DFT results

Formula	System	Method	Remark	Result
single O atom on freestanding 1L h-BN with one V_N defect	the relaxed defect's two sides differ, and one is called the upper	r2SCAN+rVV10	r2SCAN+rVV10 missed the one such barrier measured; only between two bound sites, not for getting free; leaving the opening costs more	barrier to pass through the sheet from where it lands (from above) 0.30 eV; barrier to pass through the sheet from where it lands (from below) 0.30 eV
lone Ni atom on a substrate-free pristine GaS single layer	-	RPBE on r2SCAN+rVV10 geometries	not checked against measurements; a trap on the path costs more to leave	barrier to cross the sheet from its landing position 0.83 eV
single Nb atom on freestanding 1H-NbS2 monolayer with an S divacancy formed by removing the top and bottom S atoms of one column	-	rev-vdW-DF2	not checked against measurements; a trap on the path costs more to leave	barrier to cross the sheet from its landing position 1.51 eV
single iron adatom on suspended monolayer MoSe2 (1H polytype) without defects	-	HSE06+rVV10 on r2SCAN+rVV10 geometries	not checked against measurements	barrier to cross the sheet from its landing position 0.85 eV
one In atom on free-standing monolayer 1T-PtSe2 with one Pt vacancy	-	HSE06+rVV10 on r2SCAN+rVV10 geometries	not checked against measurements; may not be converged; a trap on the path costs more to leave; from below, a trap on the path costs more to leave; leaving the opening costs more	through-layer migration barrier for an atom landing on the upper face, relative to its landing site 0.32 eV; through-layer migration barrier for an atom landing on the lower face, relative to its landing site 0.95 eV
single Rh atom on freestanding 1T-TiS2 monolayer with two S vacancies at nearest sites on opposite faces	-	HSE06+rVV10 on r2SCAN+rVV10 geometries	not checked against measurements; the empty opening is metastable; a trap on the path costs more to leave; assumes that the spin changes freely	barrier to cross the sheet from its landing position 0.37 eV
one Ag atom on a free-standing pristine ZrS2 monolayer with the octahedral 1T structure	-	RPBE on r2SCAN+rVV10 geometries	not checked against measurements; may not be converged	barrier to cross the sheet from its landing position 2.80 eV
single V atom on freestanding 1H-TaS2 monolayer with one S vacancy in the top S layer	-	r2SCAN+rVV10 on rev-vdW-DF2 geometries	not checked against measurements; noisy, as this method makes the sheet falsely magnetic	through-layer migration barrier for an atom landing on the upper face, relative to its landing site 2.26 eV; through-layer migration barrier for an atom landing on the lower face, relative to its landing site 2.37 eV
single Al atom on unsupported 1H-phase MoS2 monolayer with a Mo vacancy and three of the S atoms bonded to it also missing, cut from the upper face	-	HSE06+rVV10 on r2SCAN+rVV10 geometries	not checked against measurements; the top is a crossing of two electronic states; leaving the opening costs more	through-layer migration barrier for an atom landing on the upper face, relative to its landing site 0.42 eV; through-layer migration barrier for an atom landing on the lower face, relative to its landing site 0.01 eV
lone V atom on a substrate-free pristine GaSe single layer	-	r2SCAN+rVV10	not checked against measurements; a trap on the path costs more to leave; the highest hop lies on one face, not in the crossing	barrier to cross the sheet from its landing position 0.04 eV
one K atom on free-standing pristine monolayer 1H-MoSe2	-	RPBE on r2SCAN+rVV10 geometries	not checked against measurements	barrier to cross the sheet from its landing position 8.17 eV
one W atom on free-standing monolayer h-BN with a single B vacancy, at 4% biaxial tension	-	r2SCAN+rVV10	not checked against measurements; assumes that the spin changes freely; leaving the opening costs more	barrier to cross the sheet from its landing position 0.69 eV
single Mo atom on freestanding 1T-HfSe2 monolayer with two Se vacancies at nearest sites on opposite faces	-	RPBE on r2SCAN+rVV10 geometries	not checked against measurements; may not be converged; the empty opening is metastable	barrier to cross the sheet from its landing position 1.16 eV
isolated Rh atom on defective free-standing ML 1T-HfSe2 (one V_Se, upper Se sublayer)	-	r2SCAN+rVV10	not checked against measurements; may not be converged; leaving the opening costs more	through-layer migration barrier for an atom landing on the upper face, relative to its landing site 0.88 eV; through-layer migration barrier for an atom landing on the lower face, relative to its landing site 0.80 eV
one Zn atom on free-standing monolayer 1H-WS2 with one S vacancy in the upper face	-	RPBE on r2SCAN+rVV10 geometries	not checked against measurements	through-layer migration barrier for an atom landing on the upper face, relative to its landing site 5.60 eV; through-layer migration barrier for an atom landing on the lower face, relative to its landing site 5.97 eV
isolated Ta atom on defective free-standing ML 1T-PtS2 (one V_S, upper S sublayer)	-	r2SCAN+rVV10	not checked against measurements; may not be converged; a trap on the path costs more to leave; from below, a trap on the path costs more to leave; assumes that the spin changes freely	through-layer migration barrier for an atom landing on the upper face, relative to its landing site 3.66 eV; through-layer migration barrier for an atom landing on the lower face, relative to its landing site 0.08 eV
single rhenium adatom on suspended monolayer NbS2 (1H polytype) without defects	-	r2SCAN+rVV10 on rev-vdW-DF2 geometries	not checked against measurements; noisy, as this method makes the sheet falsely magnetic	barrier to cross the sheet from its landing position 2.78 eV
one Na atom on free-standing monolayer 1T-ZrS2 with one S vacancy in the upper face	-	HSE06+rVV10 on r2SCAN+rVV10 geometries	not checked against measurements; a trap on the path costs more to leave	through-layer migration barrier for an atom landing on the upper face, relative to its landing site 2.73 eV; through-layer migration barrier for an atom landing on the lower face, relative to its landing site 3.00 eV
single Sn atom on freestanding graphene with a four-atom vacancy (one C atom and its three neighbours missing)	-	r2SCAN+rVV10	not checked against measurements; a lower path may be missing; leaving the opening costs more	barrier to cross the sheet from its landing position 1.64 eV
one Mg atom on free-standing monolayer InSe with one Se vacancy in the upper face	-	RPBE on r2SCAN+rVV10 geometries	not checked against measurements; a trap on the path costs more to leave; from below, a trap on the path costs more to leave; leaving the opening costs more	through-layer migration barrier for an atom landing on the upper face, relative to its landing site 0.71 eV; through-layer migration barrier for an atom landing on the lower face, relative to its landing site 0.89 eV
Rh adatom on free-standing 1L 1H-TaS2 with one top-face S atom exchanged for O	-	r2SCAN+rVV10 on rev-vdW-DF2 geometries	not checked against measurements; a trap on the path costs more to leave; noisy, as this method makes the sheet falsely magnetic	through-layer migration barrier for an atom landing on the upper face, relative to its landing site 2.15 eV; through-layer migration barrier for an atom landing on the lower face, relative to its landing site 2.73 eV
individual Bi atom on a free-standing 1H-WS2 membrane with a single-atom W vacancy	-	RPBE on r2SCAN+rVV10 geometries	not checked against measurements; a trap on the path costs more to leave; leaving the opening costs more	barrier to cross the sheet from its landing position 1.59 eV
single Ni atom on freestanding 1H-MoS2 monolayer with an S divacancy formed by removing the top and bottom S atoms of one column	-	HSE06+rVV10 on r2SCAN+rVV10 geometries	not checked against measurements; the top is a crossing of two electronic states; assumes that the spin changes freely	barrier to cross the sheet from its landing position 2.39 eV
Ru single atom on freestanding graphene with a V6 hole (one C6 ring removed) edged by 6 substitutional O atoms	-	r2SCAN+rVV10	not checked against measurements; the atom falls into the opening, which then holds it; a hop in from further out wasn't calculated	barrier to cross the sheet from its landing position 0.00 eV